Simulation summary

formula; system; functional; remark; magnitude of the difference between its faces' vacuum levels [eV]; change in ionisation energy from the bare film (from the bulk band edge, mean of both faces) [eV]
slab model of the monoclinic HfO2 (011) surface (P21/c, free-standing, 8 cation layers); with 3 NH3 taken up on each face per 37 Å² cell; r2SCAN+rVV10; "not checked against measurements; sensitive to the arrangement of H"; 0.12; -1.99